Simulation summary

* Cd3Cu2O5 (Immm, #71): DFT (HSE06) band gap of the HSE06 run from which G0W0 starts 1.49 eV
* CrISe (Pmmn, #59), start: HSE06: DFT (HSE06) band gap of the HSE06 run from which G0W0 starts 0.94 eV
* Cu3Li3Ni2O8 (R-3m, #166), start: HSE06: DFT (HSE06) band gap of the HSE06 run from which G0W0 starts 1.85 eV
* NbO6V2 (P1, #1): DFT (HSE06) band gap of the HSE06 run from which G0W0 starts 2.42 eV
* HgNi3O4 (R-3m, #166): DFT (HSE06) band gap of the HSE06 run from which G0W0 starts 1.16 eV
* Fe2Mg3Ni3O9 (P31m, #157), start: HSE06: DFT (HSE06) band gap of the HSE06 run from which G0W0 starts 3.21 eV
* HgNi2O3 (R-3m, #166), start: HSE06: DFT (HSE06) band gap of the HSE06 run from which G0W0 starts 1.79 eV
* BaNi4O8 (R-3m, #166): DFT (HSE06) band gap of the HSE06 run from which G0W0 starts 1.61 eV
* K2NiN2H2 (C2/m), start: HSE06: DFT (HSE06) band gap of the HSE06 run from which G0W0 starts 2.89 eV
* Cu2ZnMn(AsO4)2 (P1): DFT (HSE06) band gap of the HSE06 run from which G0W0 starts 1.73 eV
* CuNa2O2 (Immm, #71), start: HSE06: DFT (HSE06) band gap of the HSE06 run from which G0W0 starts 2.45 eV
* iron(II,III) oxide (Imma, #74): DFT (HSE06) band gap of the HSE06 run from which G0W0 starts 0.85 eV
* Cu3HgMnO6Sb (C2, #5), start: HSE06: DFT (HSE06) band gap of the HSE06 run from which G0W0 starts 1.31 eV
* copper aluminate (I41/amd, #141): DFT (HSE06) band gap of the HSE06 run from which G0W0 starts 3.05 eV
* InMoO3 (R32, #155), start: HSE06: DFT (HSE06) band gap of the HSE06 run from which G0W0 starts 1.86 eV
* CuHgO2 (C2/m, #12), start: HSE06: DFT (HSE06) band gap of the HSE06 run from which G0W0 starts 2.38 eV
* Ta2VO6 (P42/mnm), start: HSE06: DFT (HSE06) band gap of the HSE06 run from which G0W0 starts 1.55 eV
* pentavanadium octasulfide (C2/m, #12): DFT (HSE06) band gap of the HSE06 run from which G0W0 starts 1.01 eV
* trirutile nickel antimonate, start: HSE06: DFT (HSE06) band gap of the HSE06 run from which G0W0 starts 2.86 eV
* Ag2CuF4O3S (P1, #1), start: HSE06: DFT (HSE06) band gap of the HSE06 run from which G0W0 starts 3.70 eV
* B2CuFeO6 (R-3, #148), start: HSE06: DFT (HSE06) band gap of the HSE06 run from which G0W0 starts 1.97 eV
* F4N2NiO2 (C2/m, #12), start: HSE06: DFT (HSE06) band gap of the HSE06 run from which G0W0 starts 2.46 eV